* (101) surface of α-cristobalite SiO2 with 4.9 Q³ silanols/nm², band of the Si-O stretch of OH bonded to Si (mixed with the bend of OH bonded to Si; antisymmetric Si-O stretch of OH bonded to Si; 5 modes per cell) at the reacting site before the step Si-O-H* + HfCl4 → Si-O-HfCl3* + HCl (earlier: SiCl4 binds at O-H and loses Cl as HCl, then H2O replaces the grafted group's Cl with OH, releasing HCl (three times)), 1.6 nm² cell: DFT (PBEsol) (remark: such values missed their lab check in r2SCAN+rVV10) harmonic wavenumber (intensity-weighted mean) 899 cm-1